Calculated properties

HSE06 ΔSCF on r2SCAN geometries predicts that an O atom (of a hydroxyl; neighbours Zn at 1.97 Å (which has 4 O), Zn at 2.05 Å (4 O), In at 2.22 Å (5 O); H at 0.984 Å; 0.98 Å from the defect) at an O vacancy holding two H (charge +2; as one H on metal and a hydroxyl; the missing O was bonded to 3 Ga; nearest metals Ga at 1.6 Å, Ga at 2.1 Å, Ga at 2.7 Å, Ga at 2.9 Å and In at 3.4 Å) in a-InGaZnO4 obtained at a quenching rate of 3 K ps⁻¹ (remark: a learned potential made the glass; includes a lasting rearrangement of the glass; without the cell's charged background, about 0.2 eV higher per unit of positive charge) has an O 1s chemical shift in binding energy, referenced to the average of all O sites in the defect-free film of 1.29 eV.

HSE06 ΔSCF on r2SCAN+rVV10 geometries predicts that an O atom (in C2H3O2; bonded to C) of reacted acetic acid (split into C2H3O2 (on Si) and H (on O)) on dehydrated amorphous SiO2 with strained, exposed Si sites and 1.4 free OH/nm² (coverage = 0.69/nm2) (remark: not checked against measurements; one small patch, and a learned potential made the glass; the surface is metastable, as it has a lower form; other products may be lower) has an O 1s core-level shift with respect to C-bound O in gaseous AcOH of -0.04 eV.